{"compound": "copper manganese selenide (Cu4MnSe4)", "space_group": "I-42m", "system": "neutral interstitial Cu (Cu(i)), 36-atom cell, chemical potentials of the pure elements", "method": "PET-OMat-S (machine-learned potential)", "formation energy [eV]": 0.38}
{"compound": "intermetallic PtPd", "space_group": "P-6m2", "system": "neutral missing Pt atom (v(Pt)), platinum-rich, 36 atoms/cell", "method": "r2SCAN", "formation energy [eV]": 1.37}
{"compound": "As5 Ga6 P1", "space_group": "Cm", "system": "(010) surface, 17.9 Å thick film", "method": "PBEsol+D3(BJ)", "E_vac − E_VBM [eV]": 4.96}
{"compound": "intermetallic Pu2Ni2In", "space_group": "P4/mbm", "system": "(100) surface, 3.5 Å thick film", "method": "HSE06", "remark": "not the ground state", "magnetization M [μ_B/atom]": 2.15}
{"compound": "titanium aluminum sulfide (Ti8AlS9)", "space_group": "R3m", "system": "dopants close together", "method": "GFN1-xTB (tight binding)", "remark": "doubtful: it includes the strain energy of another functional's geometry", "pair interaction energy (negative = attractive) [eV]": 0.975}
{"compound": "Ge2 Ni4 Si2 Ti3", "space_group": "C2/m", "method": "r2SCAN", "unit-cell parameter a [Å]": 7.348, "cell length b [Å]": 12.28, "c-axis lattice parameter [Å]": 3.729}
{"compound": "protactinium phosphide (Pa3P4)", "space_group": "I-43d", "system": "neutral missing P atom (v(P)), supercell of 28 atoms", "method": "revTPSS", "electronic density of states near the Fermi level (within about 0.4 eV) [states/eV per atom]": 1.441}
{"compound": "Na6AsPS8", "space_group": "Pm", "method": "r2SCAN", "median energy of optical transitions [eV]": 7.384, "enthalpy of mixing ΔH_mix from the Pmn21 end members Na3AsS4 and Na3PS4 [meV per atom]": 0.322}
{"compound": "intermetallic Nb10Ga3Sn3", "space_group": "P1", "system": "neutral missing Ga atom (v(Ga)) (next to 2 Ga and 8 Nb), 32-atom cell, chemical potentials of the pure elements", "method": "HSE06", "remark": "doubtful: it includes the strain energy of another functional's geometry", "formation energy [eV]": 3.53}
{"compound": "beryllium zinc selenide (BeZnSe2)", "space_group": "P-4m2", "system": "neutral missing Zn atom (v(Zn)), 32-atom cell, chemical potentials of the pure elements", "method": "r2SCAN+D3(BJ)", "formation energy [eV]": 3.58}
{"compound": "tantalum chromium aluminum carbide (TaCrAlC)", "space_group": "P6_3mc", "system": "(10-10) surface, 5.1 Å thick film", "method": "r2SCAN", "remark": "doubtful: the reference from which the result counts may be unsound", "E_surf [J m⁻²]": 2.38}
{"compound": "Cu7Ge", "space_group": "Fm-3m", "system": "Bi substituting for Ge, 1 in 4", "method": "r2SCAN+SOC", "remark": "doubtful", "electronic density of states near the Fermi level (within about 0.4 eV) [states/eV per atom]": 0.305}
{"compound": "intermetallic ZrTa2Al4", "space_group": "I4/mmm", "method": "PBEsol", "minimum optical phonon frequency ω_min at the Γ point (imaginary modes negative) [cm^-1]": 105.3}
{"compound": "orthorhombic NiSi", "space_group": "Pnma", "system": "neutral Si-on-Ni antisite defect (Si(Ni)), silicon-rich, 32 atoms/cell", "method": "LDA", "remark": "doubtful: it includes the strain energy of another functional's geometry", "formation energy [eV]": 1.52}
{"compound": "Mg4Au2Sn", "space_group": "R-3m", "system": "neutral Mg vacancy (11-fold site), 28-atom cell, from the pure elements", "method": "HSE06", "remark": "doubtful: it includes the strain energy of another functional's geometry", "formation energy [eV]": 0.80}
{"compound": "barium zinc aluminum silicide (BaZnAlSi2)", "space_group": "I-4m2", "method": "r2SCAN", "cell volume per atom [Å³/atom]": 20.9}